First-principles data

amorphous WO3 with 4.1 OH per nm² (a model of tungsten's native oxide), carrying the product of O-H* + Ru(C6H6)(chd) → O-Ru(C6H6)(chd·H)*, reaction Ru(C6H6)(chd·H)* + H2 → RuH(C6H6)* + chd·H2, 1.46 nm² supercell, gas pressure 10 Pa / transition-state theory on ωB97M-V//r2SCAN+rVV10 (remark: not checked against measurements; a lower path may exist; one patch of a glass that a learned potential made; with estimated vibrations) / log10 k_fwd (k_fwd in s⁻¹, adsorbed reactant) at 250 °C 6.5
methylated amorphous SiO2 (a model of SiOCH), with 2.8 Si-CH3 and 1.4 OH per nm², carrying the product of O-H* + Ru(EtCp)(NC4H4) → O-Ru(EtCp)* + pyrrole, reaction Ru(EtCp)* + H2 → RuH* + EtCpH, 1.45 nm² of surface per supercell / r2SCAN+rVV10 (remark: not checked against measurements; one patch of a glass that a learned potential made; the reference surface relaxed to a lower form; the slab may have a lower form) / energy of the separated products relative to the separated reactants 3.16 eV / ΔE, separated reactants → separated products, annealed surface 2.99 eV